Simulation summary

Calculations on GaTaF6 (P2/c) with r2SCAN+rVV10 yield a shear modulus of 8 GPa and a Young's modulus of 21 GPa.

With r2SCAN+rVV10, we obtain for MgCd2P2 (P-3m1) a shear modulus of 26 GPa and a Young's modulus of 68 GPa.

Calculations on Y2Ta3Ge4 (P4_12_12) with DFT (r2SCAN) yield a shear modulus of 96 GPa and a Young's modulus of 235 GPa.

With DFT-PBEsol, we obtain for Hf6ReZn5 (Cmmm) a shear modulus of 62 GPa and a Young's modulus of 161 GPa.

With DFT (r2SCAN), we obtain for NaSn2I5 (Cmcm) a shear modulus of 5 GPa and a Young's modulus of 13 GPa.

With DFT (r2SCAN), we obtain for Ba2IrSi3 (P6/mmm) a shear modulus of 37 GPa and a Young's modulus of 91 GPa.

With DFT (r2SCAN), we obtain for Li6MgSiAs4 (I-42m) a shear modulus of 36 GPa and a Young's modulus of 84 GPa.

Calculations on Ag2HfI2Cl4 (P-1) with r2SCAN+rVV10 yield a shear modulus of 9 GPa and a Young's modulus of 22 GPa.

Calculations on CaY12Zr2MoO24 (P-1) with DFT (r2SCAN) yield a shear modulus of 61 GPa and a Young's modulus of 159 GPa.

With r2SCAN+rVV10, we obtain for Al(NH3)PO4 (P3) a shear modulus of 18 GPa and a Young's modulus of 44 GPa.

With DFT (r2SCAN), we obtain for Ta4Au4C3 (R-3m) a shear modulus of 96 GPa and a Young's modulus of 250 GPa.

With DFT-PBEsol, we obtain for Nb11RuSi24 (C222) a shear modulus of 146 GPa and a Young's modulus of 348 GPa.

Calculations on GdLu2H3O3 (Imm2) with DFT (r2SCAN) yield a shear modulus of 81 GPa and a Young's modulus of 203 GPa.

Calculations on Ca5Zn7Mo6O30 (P1) with DFT (r2SCAN) yield a shear modulus of 30 GPa.

Calculations on cubic Laves phase TaCr2 with DFT-PBEsol yield a shear modulus of 86 GPa and a Young's modulus of 233 GPa.

Calculations on Cs2Ca2BiSb (P4mm) with r2SCAN+rVV10 yield a shear modulus of 9 GPa and a Young's modulus of 23 GPa.

With r2SCAN+U, we obtain for Sr4U2O9 (P2_1/c) a shear modulus of 51 GPa and a Young's modulus of 132 GPa.

Calculations on Li2Ta5Ru3Ir3Al2Sn3 (Imm2) with DFT (r2SCAN) yield a shear modulus of 100 GPa and a Young's modulus of 256 GPa.

Calculations on spinel GaV2O4 with DFT (r2SCAN) yield a shear modulus of 76 GPa and a Young's modulus of 204 GPa.

Calculations on Li2Pt3As (R-3m) with DFT (r2SCAN) yield a shear modulus of 54 GPa and a Young's modulus of 142 GPa.

Calculations on RuSeS (P2_13) with DFT (r2SCAN) yield a shear modulus of 115 GPa and a Young's modulus of 281 GPa.

With DFT (r2SCAN), we obtain for Mg2Sn3O8 (P-1) a shear modulus of 72 GPa and a Young's modulus of 184 GPa.

With r2SCAN+D4, we obtain for Zr3Bi2P2 (R-3m) a shear modulus of 18 GPa and a Young's modulus of 49 GPa.

With r2SCAN+rVV10, we obtain for CdSiAsP (I2_12_12_1) a shear modulus of 38 GPa and a Young's modulus of 98 GPa.